First-principles data

crystal  case  theory  remark  core-level Ta 4f7/2 binding-energy shift (relative to the substrate's own line) [eV]
clean c-TaN(100) with a distorted structure  surface Ta atom (bonded to 5 N, and to C of the adsorbate; 0.6 Å below the adsorbate-free surface's top heavy atom; one of 3 alike) beside intact adsorbed hexafluorobutadiene, 0.65 nm⁻² coverage  RPBE ΔSCF on r2SCAN+rVV10 geometries  its lab check passed, but had no case like this; the thin slab distorts; the surface is metastable, as it has a lower form; the slab is probably too thin, so it may be 0.4 eV off; at best metastable, as a reacted form is lower  -0.32